{"compound": "intermetallic RhCo₂Pt₃", "space_group": "P4/mmm, no. 123", "system": "uniaxial strain ∥ [100]: +1%", "method": "MACE-MPA-0 (machine-learned potential)", "E_strain [meV per atom]": 1.247, "longitudinal stress in uniaxial tension (+) or compression (−) [GPa]": 2.786}
{"compound": "ordered ZrSe₁.₅S₀.₅", "space_group": "Cm, no. 8", "system": "under biaxial strain of +0.5% in the (100) plane", "method": "PBE+D3(BJ)", "E_strain [meV per atom]": 0.364, "mean in-plane stress σ∥ (positive = tensile) [GPa]": 0.683}
{"compound": "Pb₃ZrTi₂O₉ (lead zirconium titanium oxide)", "space_group": "Pmm2, no. 25", "system": "under biaxial strain of +1% in the (001) plane", "method": "PET-MAD-S 1.6 (machine-learned potential)", "E_strain [meV per atom]": 1.612, "mean in-plane stress σ∥ (positive = tensile) [GPa]": 1.960}
{"compound": "rhombohedral bismuth triselenide", "space_group": "R3̄m, no. 166", "system": "under biaxial strain of +1.6% in the (0001) plane", "method": "PET-OMAD-S+D3(BJ) (machine-learned potential)", "E_strain [meV per atom]": 2.715, "mean in-plane stress σ∥ (positive = tensile) [GPa]": 0.997}
{"compound": "spinel magnesium gallate", "space_group": "Fd3̄m, no. 227", "system": "under biaxial strain of +3% in the (001) plane", "method": "revPBE", "E_strain [meV per atom]": 9.785, "mean in-plane stress σ∥ (positive = tensile) [GPa]": 4.522}
{"compound": "Bi2FeAlO6", "space_group": "R3", "system": "+1.6% biaxial strain in the (11-20) plane", "method": "MACE-MPA-0 (machine-learned potential)", "E_strain [meV per atom]": 3.413, "mean in-plane stress σ∥ (positive = tensile) [GPa]": 2.671}
{"compound": "LiCH3O3", "space_group": "Pna21", "system": "-0.5% biaxial strain in the (001) plane", "method": "PBE+D3(BJ)", "E_strain [meV per atom]": 0.056, "mean in-plane stress σ∥ (positive = tensile) [GPa]": -0.164}
{"compound": "TlGaSeTe", "space_group": "C2", "system": "+1.12% shear strain between [100] and [010]", "method": "MACE-MPA-0 (machine-learned potential)", "E_strain [meV per atom]": 0.094, "shearing stress (τ) [GPa]": 0.085}
{"compound": "WS₂ (tungsten disulphide)", "system": "two-dimensional crystal, in-plane εxx = εyy = +3%", "method": "MACE-MPA-0 (machine-learned potential)", "E_strain [meV per atom]": 22.30, "mean in-plane 2D stress (positive = tensile) [N/m]": 3.621}
{"compound": "intermetallic GdNi₅", "space_group": "P6/mmm, no. 191", "system": "uniaxial strain ∥ [112̄0]: -1.5%", "method": "MACE-MPA-0 (machine-learned potential)", "E_strain [meV per atom]": 1.740, "longitudinal stress in uniaxial tension (+) or compression (−) [GPa]": -2.711}
{"compound": "Tl₂Al₂SSe₃", "space_group": "P3m1, no. 156", "system": "uniaxial strain ∥ [11̄00]: -1.6%", "method": "PBE+D3(BJ)", "E_strain [meV per atom]": 1.452, "longitudinal stress in uniaxial tension (+) or compression (−) [GPa]": -1.068}
{"compound": "ordered CdI₁.₅Cl₀.₅", "space_group": "R3̄m, no. 166", "system": "under biaxial strain of +1.6% in the (0001) plane", "method": "vdW-DF-cx", "E_strain [meV per atom]": 2.900, "mean in-plane stress σ∥ (positive = tensile) [GPa]": 0.849}
{"compound": "VCl3", "system": "sheet, +1.5% biaxial strain in its plane", "method": "PET-OMat-S (machine-learned potential)", "E_strain [meV per atom]": 1.970, "mean in-plane 2D stress (positive = tensile) [N/m]": 0.529}
{"compound": "Na3OI", "space_group": "Pm-3m", "system": "+2.4% biaxial strain in the (001) plane", "method": "DFT (PBE)", "E_strain [meV per atom]": 4.016, "mean in-plane stress σ∥ (positive = tensile) [GPa]": 1.262}
{"compound": "beta′-AuZn", "system": "(001) in-plane biaxial strain of +2%, no out-of-plane cell relaxation", "method": "PET-MAD-S 1.6 (machine-learned potential)", "E_strain [meV per atom]": 7.165, "mean in-plane stress σ∥ (positive = tensile) [GPa]": 3.490}
{"compound": "ordered Mg₀.₅Zn₀.₅O", "space_group": "P4/mmm, no. 123", "system": "uniaxial strain ∥ [110]: +3%, transverse dimensions constant", "method": "DFT (PBE)", "E_strain [meV per atom]": 6.841, "longitudinal stress in uniaxial tension (+) or compression (−) [GPa]": 6.340}
{"compound": "GaAlO3", "space_group": "R-3", "system": "-3% uniaxial strain along [11-20], other dimensions held", "method": "MACE-MPA-0 (machine-learned potential)", "E_strain [meV per atom]": 11.04, "longitudinal stress in uniaxial tension (+) or compression (−) [GPa]": -12.89}
{"compound": "ordered Hf₀.₇₅Zr₀.₂₅O₂", "space_group": "Amm2, no. 38", "system": "under biaxial strain of +0.75% in the (001) plane", "method": "SevenNet-0+D3(BJ) (machine-learned potential)", "E_strain [meV per atom]": 2.142, "mean in-plane stress σ∥ (positive = tensile) [GPa]": 4.079}
{"compound": "ScAlO3", "space_group": "C2/m", "system": "-2.25% uniaxial strain along [100], other dimensions held", "method": "DFT (PBEsol)", "E_strain [meV per atom]": 4.678, "longitudinal stress in uniaxial tension (+) or compression (−) [GPa]": -5.520}
{"compound": "intermetallic Pd₅Al₃", "space_group": "Pbam, no. 55", "system": "under biaxial strain of +3% in the (010) plane", "method": "MEAM (force field)", "remark": "doubtful: the cell's symmetry or starting geometry may have kept it from a lower structure", "E_strain [meV per atom]": 35.99, "mean in-plane stress σ∥ (positive = tensile) [GPa]": 4.552}
{"compound": "LiAg₃Cl₄ (lithium silver chloride)", "space_group": "C2/m, no. 12", "system": "under biaxial strain of +3% in the (001) plane", "method": "PET-MAD-S 1.6 (machine-learned potential)", "E_strain [meV per atom]": 5.553, "mean in-plane stress σ∥ (positive = tensile) [GPa]": 1.393}
{"compound": "Pb₂AlNbO₆ (lead aluminum niobium oxide)", "space_group": "P4/mmm, no. 123", "system": "under biaxial strain of +2% in the (100) plane", "method": "DFT (PBE)", "E_strain [meV per atom]": 8.796, "mean in-plane stress σ∥ (positive = tensile) [GPa]": 5.701}
{"compound": "CoCuSi₄ (cobalt copper silicide)", "space_group": "R3̄m, no. 166", "system": "under biaxial strain of +4.5% in the (0001) plane", "method": "PET-MAD-S 1.6 (machine-learned potential)", "E_strain [meV per atom]": 38.74, "mean in-plane stress σ∥ (positive = tensile) [GPa]": 10.61}
{"compound": "MoCoNiSi₆ (molybdenum cobalt nickel silicide)", "space_group": "I4mm, no. 107", "system": "under biaxial strain of +3% in the (001) plane", "method": "PET-OMAD-S (machine-learned potential)", "E_strain [meV per atom]": 14.64, "mean in-plane stress σ∥ (positive = tensile) [GPa]": 5.527}